First-principles data

1. NbMo2Se2Te4 (P3m1), I substituting for Te (site 3 of 4), 1 in 16: r²SCAN+rVV10 ΔE_sub 0.32 eV
2. In4Ga4As3Sb5 (Pmm2), Se substituting for As (site 3 of 3), 1 in 6: LDA (remark: doubtful: it includes the strain energy of another functional's geometry) ΔE_sub -0.10 eV
3. Y₆As₅S (C2/m, No. 12), Sc replacing Y (site 2 of 2), 1 in 18: GGA-PBEsol ΔE_sub 0.53 eV
4. Ga₅Al₃P₈ (Cm, No. 8), Ge replacing P (site 4 of 8), 1 in 16: LDA (remark: doubtful: it includes the strain energy of another functional's geometry) ΔE_sub 1.77 eV
5. TaNb₂WS₈ (Pmm2, No. 25), Sb replacing S (next to 1 Nb and 2 Ta), 1 in 16: r²SCAN+rVV10 ΔE_sub 2.62 eV
6. WAl₅ (P6₃22, No. 182), Au replacing Al (site 1 of 3), 1 in 30: PET-OMat-S (machine-learned potential) ΔE_sub 0.78 eV
7. NbMo₂ReS₈ (Pmm2, No. 25), As replacing S (next to 1 Mo and 2 Re), 1 in 16: rVV10 ΔE_sub 0.42 eV
8. ScRh6As4 (P-6m2), Sb substituting for As (9-fold site), 1 in 12: HSE ΔE_sub 0.40 eV
9. AgAlO2 (Pna21), S substituting for O (3-fold site), 1 in 16: r²SCAN+D3(BJ)-ATM ΔE_sub 2.65 eV
10. NaCl (Immm), Se substituting for Cl, under +0.75% of biaxial strain in the (110) plane, 1 in 16: GGA-PBEsol ΔE_sub 3.56 eV
11. Pd5ZnP (P4/mmm), As substituting for P, 1 in 4: HSE ΔE_sub 0.54 eV
12. AlNbCN (P3m1), Mo substituting for Nb (next to 1 C and 4 N), 1 in 12: PET-OMAD-S (machine-learned potential) ΔE_sub 1.11 eV
13. AuCu₆Sn₅ (P6̄m2, No. 187), Pd replacing Cu (site 1 of 3), 1 in 18: optB88-vdW (remark: doubtful: it includes the strain energy of another functional's geometry) ΔE_sub -1.02 eV
14. InN (indium nitride) (F4̄3m, No. 216), Li replacing In, 1 in 27: r²SCAN ΔE_sub 2.91 eV
15. ZrMoZn₄ (F4̄3m, No. 216), Nb replacing Mo, 1 in 4: r²SCAN ΔE_sub -0.19 eV
16. NiCu₃O₆ (Cmmm, No. 65), H replacing O (4-fold site), 1 in 18: r²SCAN (remark: doubtful) ΔE_sub 1.43 eV
17. K₂Sn₂S₅ (C2/c, No. 15), As replacing S (site 1 of 3), 1 in 20: HSE ΔE_sub 1.79 eV
18. SrPbCdO₂Cl₂ (Cm, No. 8), Br replacing Cl (next to 2 Cd and 2 Sr), 1 in 8: MACE-MPA-0 (machine-learned potential) ΔE_sub 0.32 eV
19. Zr₃SnN (Cmcm, No. 63), Al replacing Sn, 1 in 6: r²SCAN+SOC (remark: doubtful: it includes the strain energy of another functional's geometry) ΔE_sub 0.17 eV
20. Cu₅Si₂S₇ (P1, No. 1), Ni replacing Cu (site 3 of 3), 1 in 10: r²SCAN ΔE_sub 0.02 eV
21. Mg₂Ir₅AlB₂ (P4/mbm, No. 127), Co replacing Ir (4-fold site), 1 in 20: GGA-PBEsol ΔE_sub 0.29 eV
22. C54 RuAl₂, Te replacing Ru, 1 in 8: r²SCAN ΔE_sub 6.72 eV
23. HfZr3C2 (P-3m1), N substituting for C (next to 6 Zr), 1 in 12: GGA-PBEsol ΔE_sub -2.19 eV
24. YNiGe (Pnma, No. 62), La replacing Y, 1 in 8: r²SCAN ΔE_sub 0.64 eV